4H-SiC (space group P63mc), Hf on C's site, 4H polytype, hexagonal (h) C site, charge +2, Hf relaxed off the site, like an interstitial beside a vacancy | PBEsol (remark: from a small supercell, whose images affect the defect strongly) | interatomic distance between Hf and the 3rd through 4th nearest of the carbon atoms neighboring it or its unrelaxed position 2.44 Å | Hf–C stretching force constant for the 3rd to 4th nearest C among the neighbors of Hf and of its initial site 3.0 eV/Å² | length of the 4th to 5th shortest Hf···Si contacts among Si atoms neighboring Hf or its site before relaxation 2.48 Å | radial force constant for the 4th to 5th shortest Hf–Si contacts (counting Si atoms neighbouring Hf or its unrelaxed site) 10.2 eV/Å² | hafnium–silicon separation for the 6th closest Si in the combined coordination environment of Hf and its unrelaxed site 3.14 Å | k_stretch(Hf–Si) for the 6th closest Si to Hf among those adjacent to it or to its initial site -0.3 eV/Å²